Relaxed structures from a DFT study of Re on Si's site at the perfect 60° dislocation in Si (Fd-3m)

They can include metastable forms and reference structures, such as a clean host or a free molecule. Learned potentials proposed many of the starting structures, and made any amorphous part.

The defect in the dipole's cell (ReSi575, net moment 1 μB), relaxed in r2SCAN:
576
Lattice="18.2425 -18.9558 -1.0481 21.6862 18.9558 0.6063 0 0 15.3992" pbc="T T T"
Si 23.954 -0.356 -0.195
Si 17.632 -2.761 -0.061
Si 26.161 0.48 -0.128
Si 19.818 -16.203 0.006
Si 22.105 -15.402 0.02
Si 20.063 -6.71 0.049
Si 22.277 -5.905 0.05
Si 15.482 -3.597 0.006
Si 22.132 -3.533 -0.032
Si 24.35 -2.711 -0.014
Si 15.472 -15.431 0.061
Si 15.637 -13.08 0.128
Si 22.275 -13.033 0.069
Si 24.549 -12.267 0.11
Si 17.844 -12.248 0.084
Si 17.897 -9.886 0.103
Si 24.599 -9.87 0.108
Si 20.109 -9.076 0.08
Si 13.503 -6.834 0.142
Si 26.85 -6.634 0.122
Si 15.645 -5.95 0.085
Si 29.1 -3.267 0.149
Si 11.299 -3.182 0.14
Si 13.543 -9.152 0.17
Si 26.853 -9.065 0.167
Si 29.096 -5.731 0.191
Si 11.343 -9.885 0.335
Si 10.892 -0.933 0.329
Si 31.53 -2.602 0.374
Si 32.155 -0.267 0.448
Si 9.129 -6.15 0.474
Si 38.781 -0.424 0.513
Si 34.456 0.411 0.523
Si 6.915 -6.796 0.591
Si 9.144 -3.863 0.583
Si 34.935 2.738 0.72
Si 4.989 -2.75 0.75
Si 30.801 3.851 0.872
Si 33.032 6.764 0.875
Si 5.431 -0.414 0.966
Si 7.707 0.308 1.036
Si 1.135 0.41 0.971
Si 30.815 6.133 1.004
Si 8.399 2.618 1.132
Si 28.605 9.851 1.121
Si 28.683 3.062 1.262
Si 10.842 3.29 1.341
Si 10.842 5.745 1.296
Si 26.48 6.727 1.256
Si 13.087 9.065 1.317
Si 26.423 9.07 1.263
Si 24.305 13.058 1.339
Si 29.164 0.66 1.39
Si 17.677 5.913 1.431
Si 24.302 5.934 1.38
Si 13.094 6.637 1.36
Si 19.889 6.71 1.424
Si 19.837 9.073 1.396
Si 15.342 9.868 1.375
Si 22.049 9.875 1.367
Si 22.096 12.234 1.39
Si 15.387 12.265 1.376
Si 17.661 13.025 1.414
Si 24.457 15.412 1.414
Si 15.623 2.725 1.494
Si 22.288 2.741 1.544
Si 17.83 3.547 1.512
Si 24.424 3.589 1.502
Si 17.823 15.395 1.465
Si 20.111 16.188 1.475
Si 13.978 -0.459 1.673
Si 20.571 -0.41 1.715
Si 16.117 0.388 1.662
Si 22.761 0.407 1.714
Si 18.752 -15.402 1.943
Si 18.765 -3.564 1.879
Si 14.378 -2.81 1.925
Si 20.951 -2.758 1.87
Si 27.182 -0.347 1.91
Si 16.512 -16.239 1.964
Si 18.929 -13.041 1.998
Si 21.168 -12.239 1.994
Si 21.222 -9.871 2.005
Si 16.802 -9.095 2.034
Si 23.459 -9.081 2.023
Si 16.745 -6.742 2.009
Si 23.422 -6.701 1.987
Si 18.929 -5.925 1.966
Si 25.655 -5.889 2.027
Si 12.366 -3.909 2.044
Si 25.546 -3.508 1.95
Si 27.792 -2.651 2.044
Si 14.585 -12.259 2.064
Si 14.618 -9.923 2.091
Si 27.976 -9.916 2.112
Si 30.229 -6.609 2.139
Si 12.436 -6.192 2.119
Si 10.237 -9.169 2.297
Si 32.519 -5.872 2.251
Si 32.64 -3.483 2.291
Si 10.231 -6.868 2.36
Si 34.984 -2.757 2.354
Si 35.478 -0.424 2.437
Si 31.273 0.69 2.41
Si 5.867 -5.971 2.538
Si 8.124 -2.956 2.542
Si 37.753 0.38 2.455
Si 5.937 -3.642 2.641
Si 33.964 3.62 2.67
Si 10.845 -0.899 2.775
Si 31.755 2.955 2.756
Si 34.067 5.947 2.772
Si 2.182 -0.4 2.896
Si 4.471 0.404 2.934
Si 8.565 -0.672 2.957
Si 4.951 2.741 2.991
Si 29.716 6.823 2.966
Si 29.696 9.126 3.026
Si 7.298 3.465 3.058
Si 7.421 5.858 3.092
Si 27.575 5.965 3.175
Si 9.71 6.602 3.197
Si 11.963 9.91 3.223
Si 25.325 9.897 3.184
Si 25.354 12.233 3.236
Si 12.149 2.624 3.321
Si 27.644 3.613 3.301
Si 14.285 5.878 3.305
Si 16.52 6.694 3.342
Si 23.196 6.729 3.305
Si 16.481 9.075 3.308
Si 23.14 9.08 3.284
Si 18.72 9.862 3.321
Si 18.771 12.231 3.334
Si 21.012 13.028 3.326
Si 25.533 2.763 3.421
Si 14.395 3.495 3.383
Si 21.162 3.557 3.446
Si 21.01 5.916 3.352
Si 21.185 15.389 3.388
Si 23.43 16.217 3.366
Si 12.69 0.304 3.501
Si 18.984 2.748 3.463
Si 17.234 -0.422 3.624
Si 19.402 0.403 3.614
Si 23.891 -0.41 3.702
Si 15.493 -3.601 3.85
Si 22.108 -3.561 3.819
Si 17.64 -2.766 3.794
Si 24.322 -2.752 3.844
Si 26.042 0.461 3.771
Si 19.82 -16.201 3.856
Si 15.468 -15.433 3.902
Si 22.102 -15.397 3.868
Si 22.272 -13.031 3.918
Si 17.845 -12.253 3.934
Si 20.103 -9.087 3.929
Si 20.051 -6.722 3.897
Si 15.646 -5.956 3.939
Si 22.263 -5.927 3.899
Si 11.222 -3 3.853
Si 15.636 -13.079 3.97
Si 24.546 -12.267 3.958
Si 17.892 -9.893 3.952
Si 24.594 -9.874 3.957
Si 13.548 -9.182 4.049
Si 26.85 -9.076 4.019
Si 13.517 -6.871 4.045
Si 26.842 -6.651 3.977
Si 29.097 -5.772 4.048
Si 29.091 -3.329 4.013
Si 11.342 -9.905 4.19
Si 31.52 -2.655 4.216
Si 9.138 -6.1 4.312
Si 32.131 -0.335 4.309
Si 6.923 -6.758 4.435
Si 9.136 -3.801 4.407
Si 38.792 -0.432 4.369
Si 34.443 0.401 4.366
Si 5.012 -2.752 4.614
Si 34.926 2.735 4.564
Si 33.021 6.743 4.73
Si 1.124 0.413 4.817
Si 30.796 3.786 4.757
Si 5.526 -0.425 4.857
Si 30.806 6.083 4.851
Si 7.873 0.287 4.974
Si 8.43 2.624 4.992
Si 28.6 9.89 4.969
Si 26.44 6.816 5.067
Si 26.405 9.135 5.088
Si 10.856 3.298 5.2
Si 10.848 5.749 5.151
Si 24.298 5.938 5.224
Si 13.098 6.639 5.212
Si 13.089 9.065 5.168
Si 19.836 9.075 5.247
Si 15.345 9.863 5.227
Si 22.049 9.879 5.217
Si 22.097 12.239 5.242
Si 15.392 12.256 5.23
Si 24.311 13.052 5.187
Si 15.607 2.726 5.343
Si 28.72 2.942 5.276
Si 24.44 3.585 5.33
Si 17.673 5.912 5.281
Si 19.887 6.71 5.274
Si 17.665 13.018 5.265
Si 17.832 15.384 5.318
Si 24.471 15.41 5.271
Si 20.114 16.182 5.325
Si 22.293 2.748 5.378
Si 17.819 3.543 5.365
Si 13.849 -0.502 5.495
Si 16.017 0.378 5.494
Si 20.536 -0.417 5.565
Si 22.693 0.405 5.561
Si 18.762 -3.573 5.735
Si 20.943 -2.763 5.722
Si 27.242 -0.334 5.72
Si 16.514 -16.236 5.809
Si 18.754 -15.406 5.793
Si 21.168 -12.243 5.847
Si 23.417 -6.707 5.84
Si 18.932 -5.931 5.819
Si 12.295 -3.737 5.807
Si 25.538 -3.514 5.805
Si 14.382 -2.811 5.762
Si 18.929 -13.045 5.85
Si 14.6 -12.275 5.918
Si 21.219 -9.874 5.856
Si 16.805 -9.096 5.885
Si 23.457 -9.087 5.875
Si 16.749 -6.742 5.861
Si 12.391 -6.062 5.934
Si 25.651 -5.895 5.881
Si 27.786 -2.651 5.88
Si 14.634 -9.949 5.95
Si 27.975 -9.918 5.965
Si 30.232 -6.621 5.999
Si 10.244 -9.143 6.136
Si 32.521 -5.878 6.104
Si 32.643 -3.491 6.147
Si 10.225 -6.841 6.199
Si 34.988 -2.762 6.202
Si 35.478 -0.428 6.286
Si 37.757 0.381 6.304
Si 31.377 0.648 6.278
Si 5.882 -5.957 6.396
Si 8.187 -2.951 6.416
Si 29.096 0.871 6.409
Si 5.982 -3.627 6.506
Si 34.002 3.625 6.532
Si 31.814 2.939 6.62
Si 34.08 5.951 6.623
Si 2.152 -0.4 6.734
Si 4.426 0.413 6.748
Si 4.946 2.744 6.836
Si 29.709 6.854 6.794
Si 8.769 -0.726 6.914
Si 7.295 3.477 6.9
Si 7.418 5.865 6.939
Si 29.704 9.153 6.86
Si 27.506 6.166 7.007
Si 9.708 6.604 7.048
Si 25.328 9.905 7.044
Si 27.564 3.884 7.058
Si 23.142 9.084 7.132
Si 11.965 9.903 7.078
Si 25.364 12.242 7.092
Si 12.152 2.594 7.182
Si 25.554 2.79 7.25
Si 14.392 3.485 7.239
Si 14.284 5.872 7.159
Si 21.012 5.917 7.202
Si 16.519 6.691 7.196
Si 23.197 6.732 7.152
Si 16.48 9.073 7.163
Si 18.719 9.861 7.174
Si 18.768 12.23 7.19
Si 21.009 13.026 7.179
Si 21.176 15.387 7.242
Si 23.416 16.214 7.21
Si 18.989 2.749 7.308
Si 21.172 3.557 7.29
Si 17.215 -0.419 7.449
Si 12.759 0.28 7.425
Si 23.817 -0.403 7.521
Si 19.387 0.401 7.458
Si 25.955 0.442 7.527
Si 17.629 -2.76 7.64
Si 19.816 -16.206 7.713
Si 22.103 -15.406 7.723
Si 15.48 -3.596 7.706
Si 22.106 -3.56 7.67
Si 24.314 -2.739 7.692
Si 15.492 -15.435 7.759
Si 15.643 -13.083 7.828
Si 22.273 -13.036 7.771
Si 17.847 -12.251 7.785
Si 24.547 -12.272 7.812
Si 17.894 -9.892 7.803
Si 24.595 -9.876 7.81
Si 20.104 -9.086 7.781
Si 13.504 -6.83 7.84
Si 20.051 -6.722 7.751
Si 26.844 -6.649 7.828
Si 15.646 -5.949 7.785
Si 22.262 -5.925 7.751
Si 11.302 -3.176 7.84
Si 13.546 -9.147 7.868
Si 26.851 -9.075 7.871
Si 29.097 -5.76 7.897
Si 29.093 -3.308 7.858
Si 11.347 -9.876 8.032
Si 10.895 -0.928 8.028
Si 31.533 -2.639 8.067
Si 9.131 -6.14 8.174
Si 38.769 -0.424 8.243
Si 32.213 -0.332 8.202
Si 34.49 0.393 8.241
Si 6.916 -6.779 8.291
Si 9.146 -3.855 8.282
Si 34.964 2.727 8.415
Si 4.989 -2.751 8.451
Si 30.798 3.856 8.566
Si 33.034 6.775 8.567
Si 5.43 -0.414 8.667
Si 7.706 0.308 8.736
Si 1.129 0.406 8.686
Si 30.819 6.139 8.675
Si 8.398 2.618 8.833
Si 28.598 9.873 8.82
Si 29.038 0.933 8.855
Si 28.634 3.187 8.958
Si 10.841 3.289 9.042
Si 10.842 5.744 8.998
Si 26.422 6.843 8.967
Si 13.089 9.061 9.022
Si 26.394 9.153 8.97
Si 24.307 13.054 9.036
Si 17.679 5.915 9.132
Si 24.291 5.939 9.076
Si 13.096 6.635 9.062
Si 19.892 6.711 9.124
Si 19.838 9.074 9.097
Si 15.344 9.866 9.082
Si 22.051 9.875 9.068
Si 22.097 12.234 9.091
Si 15.388 12.263 9.09
Si 17.663 13.024 9.122
Si 24.458 15.408 9.113
Si 15.624 2.727 9.196
Si 22.299 2.751 9.228
Si 17.831 3.549 9.215
Si 24.446 3.587 9.163
Si 17.823 15.394 9.182
Si 20.11 16.187 9.184
Si 13.979 -0.456 9.378
Si 20.537 -0.411 9.427
Si 16.119 0.39 9.369
Si 22.71 0.411 9.432
Si 27.181 -0.284 9.465
Si 18.748 -15.404 9.648
Si 18.76 -3.566 9.581
Si 25.548 -3.49 9.649
Si 14.381 -2.806 9.626
Si 20.944 -2.757 9.573
Si 16.506 -16.24 9.676
Si 18.928 -13.042 9.702
Si 21.167 -12.239 9.697
Si 21.222 -9.87 9.706
Si 16.801 -9.096 9.734
Si 23.46 -9.078 9.724
Si 16.743 -6.743 9.71
Si 23.424 -6.696 9.688
Si 18.927 -5.926 9.668
Si 25.657 -5.877 9.728
Si 12.368 -3.904 9.744
Si 27.788 -2.598 9.715
Si 14.586 -12.26 9.76
Si 14.618 -9.923 9.789
Si 27.975 -9.918 9.816
Si 30.228 -6.613 9.85
Si 12.441 -6.185 9.818
Si 10.245 -9.156 9.994
Si 32.513 -5.863 9.963
Si 32.619 -3.47 10.018
Si 31.137 0.711 10.012
Si 10.236 -6.857 10.059
Si 34.966 -2.75 10.066
Si 5.867 -5.967 10.243
Si 8.126 -2.954 10.243
Si 35.418 -0.412 10.203
Si 37.716 0.383 10.186
Si 5.939 -3.64 10.344
Si 31.792 2.935 10.401
Si 33.987 3.615 10.351
Si 10.846 -0.897 10.474
Si 34.07 5.944 10.458
Si 2.185 -0.405 10.603
Si 4.474 0.402 10.637
Si 29.724 6.847 10.641
Si 8.567 -0.671 10.656
Si 4.951 2.74 10.695
Si 29.704 9.146 10.716
Si 7.298 3.464 10.76
Si 7.42 5.857 10.794
Si 27.596 3.813 10.936
Si 27.541 6.118 10.866
Si 9.709 6.601 10.899
Si 11.963 9.907 10.927
Si 25.316 9.922 10.91
Si 12.15 2.624 11.023
Si 14.287 5.878 11.008
Si 16.522 6.693 11.045
Si 23.197 6.725 11.01
Si 16.483 9.074 11.013
Si 23.14 9.079 10.987
Si 18.723 9.86 11.024
Si 18.773 12.229 11.04
Si 25.349 12.25 10.951
Si 21.015 13.027 11.029
Si 25.553 2.794 11.091
Si 14.397 3.495 11.085
Si 21.177 3.561 11.14
Si 21.011 5.918 11.056
Si 21.187 15.387 11.093
Si 23.433 16.211 11.069
Si 12.69 0.305 11.204
Si 18.996 2.749 11.162
Si 17.235 -0.42 11.337
Si 19.403 0.404 11.333
Si 23.93 -0.377 11.371
Si 26.096 0.491 11.392
Si 22.12 -3.545 11.518
Si 17.641 -2.765 11.498
Si 24.333 -2.721 11.542
Si 19.818 -16.201 11.56
Si 15.448 -15.435 11.607
Si 22.101 -15.395 11.57
Si 22.273 -13.028 11.619
Si 17.839 -12.253 11.634
Si 20.105 -9.082 11.629
Si 20.058 -6.715 11.598
Si 15.645 -5.956 11.64
Si 22.271 -5.913 11.599
Si 15.494 -3.6 11.552
Si 11.223 -2.999 11.554
Si 15.627 -13.08 11.671
Si 24.546 -12.264 11.659
Si 17.892 -9.891 11.653
Si 24.596 -9.869 11.658
Si 13.548 -9.183 11.747
Si 26.85 -9.068 11.72
Si 13.517 -6.872 11.745
Si 26.843 -6.641 11.676
Si 29.087 -5.75 11.743
Si 29.075 -3.301 11.702
Si 11.342 -9.908 11.884
Si 31.468 -2.596 11.919
Si 9.14 -6.099 12.013
Si 6.926 -6.76 12.137
Si 9.137 -3.8 12.108
Si 38.788 -0.43 12.076
Si 31.846 -0.219 12.08
Si 34.272 0.43 12.099
Si 5.015 -2.752 12.318
Si 34.898 2.735 12.272
Si 30.842 3.779 12.385
Si 33.026 6.738 12.417
Si 1.122 0.414 12.519
Si 30.814 6.077 12.511
Si 5.533 -0.426 12.558
Si 7.878 0.287 12.674
Si 8.432 2.624 12.693
Si 28.759 2.872 12.687
Si 28.607 9.887 12.669
Si 26.439 6.839 12.796
Si 26.406 9.154 12.815
Si 10.857 3.298 12.9
Si 10.848 5.749 12.851
Si 24.306 5.936 12.932
Si 13.098 6.639 12.913
Si 13.089 9.065 12.871
Si 19.838 9.072 12.95
Si 15.344 9.867 12.929
Si 22.051 9.875 12.92
Si 22.099 12.235 12.944
Si 15.389 12.261 12.935
Si 24.312 13.053 12.903
Si 15.613 2.725 13.043
Si 24.46 3.581 13.015
Si 17.675 5.909 12.983
Si 19.888 6.707 12.978
Si 17.663 13.021 12.967
Si 17.824 15.387 13.023
Si 24.474 15.409 12.979
Si 20.109 16.184 13.027
Si 22.309 2.757 13.076
Si 17.828 3.541 13.065
Si 13.847 -0.504 13.197
Si 16.015 0.376 13.199
Si 20.584 -0.406 13.272
Si 27.415 -0.134 13.335
Si 22.757 0.422 13.258
Si 18.771 -3.566 13.435
Si 20.955 -2.754 13.423
Si 16.5 -16.233 13.511
Si 18.746 -15.402 13.493
Si 18.928 -13.039 13.549
Si 21.169 -12.234 13.547
Si 23.437 -6.678 13.538
Si 18.937 -5.925 13.518
Si 12.293 -3.74 13.508
Si 25.583 -3.444 13.494
Si 14.381 -2.813 13.463
Si 14.588 -12.277 13.619
Si 21.227 -9.862 13.556
Si 16.804 -9.094 13.584
Si 23.466 -9.066 13.574
Si 16.753 -6.739 13.561
Si 12.39 -6.066 13.634
Si 25.674 -5.845 13.577
Si 27.825 -2.516 13.565
Si 14.631 -9.95 13.65
Si 27.976 -9.912 13.663
Si 30.226 -6.603 13.694
Si 10.246 -9.154 13.834
Si 32.513 -5.853 13.798
Si 32.619 -3.456 13.839
Si 10.224 -6.849 13.898
Si 34.97 -2.745 13.897
Si 35.426 -0.405 13.963
Si 37.727 0.387 13.992
Si 5.885 -5.963 14.099
Si 8.187 -2.954 14.117
Si 30.937 0.743 14.11
Si 5.983 -3.632 14.208
Si 33.963 3.62 14.234
Si 31.757 2.942 14.315
Si 34.066 5.944 14.322
Si 2.162 -0.399 14.428
Si 4.433 0.414 14.445
Si 4.949 2.746 14.534
Si 29.758 6.829 14.481
Si 8.768 -0.729 14.615
Re 28.648 1.485 14.576
Si 7.298 3.48 14.599
Si 7.42 5.867 14.638
Si 29.708 9.134 14.557
Si 27.585 6.076 14.661
Si 9.709 6.608 14.746
Si 27.561 3.761 14.755
Si 23.146 9.08 14.836
Si 11.963 9.915 14.775
Si 25.334 9.894 14.771
Si 25.368 12.235 14.808
Si 12.152 2.592 14.881
Si 14.393 3.484 14.937
Si 14.283 5.87 14.859
Si 21.016 5.914 14.906
Si 16.517 6.689 14.894
Si 23.202 6.727 14.857
Si 16.479 9.07 14.86
Si 18.718 9.859 14.873
Si 18.768 12.227 14.887
Si 21.009 13.025 14.878
Si 21.178 15.385 14.938
Si 23.416 16.218 14.911
Si 18.998 2.747 15.009
Si 25.516 2.798 14.988
Si 21.182 3.554 14.992
Si 17.228 -0.418 15.146
Si 12.754 0.277 15.125
Si 19.407 0.401 15.155
